Computed values

When C26H18Cl6FeN10S2 (P-1) is calculated with r²SCAN + SOC, the valence-band spin-splitting energy is 0.00 meV, the linear-in-k valence-band spin-splitting parameter is 0.00 eV Å, the spin splitting of the conduction band is 0.00 meV and the coefficient α of the linear-in-k spin splitting in the conduction band is 0.00 eV Å.
When the cesium gold fluoride Cs3AuF2 (Pmc21) is calculated with r²SCAN + SOC, the valence-band spin-splitting energy is 0.00 meV, the spin splitting of the conduction band is 0.00 meV and the coefficient α of the linear-in-k spin splitting in the conduction band is 0.15 eV Å.
When C20H20N4 (P-1) is calculated with r²SCAN + SOC, the valence-band spin-splitting energy is 0.00 meV, the linear-in-k valence-band spin-splitting parameter is 0.00 eV Å, the spin splitting of the conduction band is 0.00 meV and the coefficient α of the linear-in-k spin splitting in the conduction band is 0.00 eV Å.
When the lanthanum copper scandium sulfide La2CuScS5 (Cmc21) is calculated with r²SCAN + SOC, the valence-band spin-splitting energy is 0.00 meV, the linear-in-k valence-band spin-splitting parameter is 0.06 eV Å and the spin splitting of the conduction band is 0.00 meV.
We ran r²SCAN + SOC on the cesium thallium selenide CsTlSe (P4/nmm) and found that its valence-band spin-splitting energy is 0.00 meV, its linear-in-k valence-band spin-splitting parameter is 0.00 eV Å, its spin splitting of the conduction band is 0.00 meV and its coefficient α of the linear-in-k spin splitting in the conduction band is 0.00 eV Å.
When cobalt phosphoselenide (P21/c) is calculated with r²SCAN + SOC, the valence-band spin-splitting energy is 0.00 meV, the linear-in-k valence-band spin-splitting parameter is 0.00 eV Å, the spin splitting of the conduction band is 0.00 meV and the coefficient α of the linear-in-k spin splitting in the conduction band is 0.00 eV Å.
When the zirconium tin chloride ZrSn2Cl8 (C2/m) is calculated with r²SCAN + SOC, the valence-band spin-splitting energy is 0.00 meV, the linear-in-k valence-band spin-splitting parameter is 0.00 eV Å, the spin splitting of the conduction band is 0.00 meV and the coefficient α of the linear-in-k spin splitting in the conduction band is 0.00 eV Å.
When Ba2 In1 O1 Sb1 (P21/m) is calculated with r²SCAN + SOC, the valence-band spin-splitting energy is 0.00 meV, the linear-in-k valence-band spin-splitting parameter is 0.00 eV Å, the spin splitting of the conduction band is 0.00 meV and the coefficient α of the linear-in-k spin splitting in the conduction band is 0.00 eV Å.
When the yttrium bismuth selenide YBiSe3 (R3m) is calculated with r²SCAN + SOC, the valence-band spin-splitting energy is 88 meV, the linear-in-k valence-band spin-splitting parameter is 0.83 eV Å, the spin splitting of the conduction band is 280 meV and the coefficient α of the linear-in-k spin splitting in the conduction band is 2.4 eV Å.
When Ba4 Br6 O1 (P63mc) is calculated with r²SCAN + SOC, the valence-band spin-splitting energy is 0.00 meV and the spin splitting of the conduction band is 0.00 meV.
When the calcium indium nitride Ca3InN3 (Cmcm) is calculated with r²SCAN + SOC, the valence-band spin-splitting energy is 0.00 meV, the linear-in-k valence-band spin-splitting parameter is 0.00 eV Å, the spin splitting of the conduction band is 0.00 meV and the coefficient α of the linear-in-k spin splitting in the conduction band is 0.00 eV Å.
We ran r²SCAN + SOC on Ca5V3O12F (P-1) and found that its valence-band spin-splitting energy is 0.00 meV, its linear-in-k valence-band spin-splitting parameter is 0.00 eV Å, its spin splitting of the conduction band is 0.00 meV and its coefficient α of the linear-in-k spin splitting in the conduction band is 0.00 eV Å.
When the silver indium sulfide AgIn5S8 (C2) is calculated with r²SCAN + SOC, the valence-band spin-splitting energy is 0.00 meV, the linear-in-k valence-band spin-splitting parameter is 0.07 eV Å and the spin splitting of the conduction band is 0.00 meV.
We ran r²SCAN + SOC on intermetallic MgHfIrAl (F-43m) and found that its valence-band spin-splitting energy is 29 meV, its linear-in-k valence-band spin-splitting parameter is 0.31 eV Å and its spin splitting of the conduction band is 0.00 meV.
We ran r²SCAN + SOC on the silver indium gallium sulfide Ag2InGaS4 (I-4) and found that its valence-band spin-splitting energy is 4 meV, its linear-in-k valence-band spin-splitting parameter is 0.10 eV Å and its spin splitting of the conduction band is 0.00 meV.
We ran r²SCAN + SOC on H2 Li1 N1 O3 S1 (Pca21) and found that its valence-band spin-splitting energy is 0.00 meV and its spin splitting of the conduction band is 0.00 meV.